Task: estimate the r²SCAN with HSE06 band edges result for a F atom occupying an O lattice site (F_O) in tetragonal strontium stannate (I4/mcm, #140) (site 4a at 0 0 0.25, in the growth that favours it most).
Answer: formation energy E_f of the defect with charge +1 for a Fermi level at the top of the valence band -2.14 eV and formation energy E_f of the defect with charge 0 for a Fermi level at the top of the valence band 1.33 eV

Q: What does r2SCAN meta-GGA give for a neutral vacant Y site (Va_Y) in PtYP (P-6m2, #187) (Y-rich)?
A: The E_f is 4.7 eV.